First-principles data

formula; space group; case; functional; remark; result
triclinic Y6Ge2Se3S; P-1, no. 2; neutral Y vacancy (V_Y) (next to 3 Ge and 3 Se), 36-atom cell, from the pure elements; DFT (PBEsol); doubtful; ΔEf 3.92 eV
wurtzite zinc selenide; P63mc, no. 186; Ag substitutional on Zn (Ag_Zn), 1 in 18; DFT (r2SCAN); -; substitution energy 2.21 eV
trigonal CsRhSe2; P-3m1, no. 164; -; hybrid DFT (HSE06); -; computed lowest direct band-gap energy E_dir 2.154 eV
tetragonal Na2InGaSe4; I-4, no. 82; -; DFT (PBEsol); -; volume 28.0 Å³/atom
monoclinic K4Pd2TeSe3; Cm, no. 8; -; DFT (PBEsol); -; volume 28.7 Å³/atom
Pd2Cu; I4/mmm; (101) surface, 13.2 Å film; DFT (r2SCAN); -; electronic DOS in a window of about ±0.2 eV centered on the Fermi energy 1.158 states/eV per atom
monoclinic InAl7PAs7; Cm, no. 8; neutral As vacancy (V_As) (site 4 of 5), 32-atom cell, from the pure elements; hybrid DFT (HSE06); doubtful: it includes the strain energy of another functional's geometry; ΔEf 4.42 eV
orthorhombic triiron boride; Pnma, no. 62; (010) surface plane, 16.3 Å film; DFT (r2SCAN); doubtful; electron work function 3.63 eV
monoclinic Ca2NbN3; C2/c, no. 15; -; DFT (r2SCAN); -; me* 0.54 m0
hexagonal CaZn2Ga3; P6/mmm, no. 191; Al substitutional on Zn (Al_Zn), 1 in 12; HSE03; -; electronic DOS in a window of about ±0.4 eV centered on the Fermi energy 0.314 states/eV per atom
hexagonal TiCrC; P-62m, no. 189; B substitutional on C (B_C) (9-fold site), 1 in 9; DFT (r2SCAN); -; "degree of spin polarisation around EF -37.93 %; total spin moment ms of the cell 11.65 Bohr magnetons; largest atomic spin magnetic moment 1.473 Bohr magnetons"
tetragonal Zr3Mn2Au; P4/mmm, no. 123; neutral Zr vacancy (V_Zr) (14-fold site), 24-atom cell, from the pure elements; hybrid DFT (HSE06); doubtful: it includes the strain energy of another functional's geometry; ΔEf -2.98 eV